DFT results

compound  symmetry  system  method  remark  surface energy σ [J m⁻²]
(11$\bar{2}$0)-oriented Mg$_{3}$HgSTe$_{3}$ surface  P3m1, No. 156  4.5 Å film  DFT-PBEsol  -  0.26
(100)-oriented Ni$_{2}$GaBi surface  Pmn2$_{1}$, No. 31  8.1 Å film  DFT-PBE  -  0.94
LuAuSn  F-43m  (110) surface, 4.7 Å film  PET-OMAD-S (machine-learned potential)  -  1.18
Si5C  Imm2  (100) surface, 5.3 Å film  SCAN  doubtful: it includes the strain energy of another functional's geometry  1.62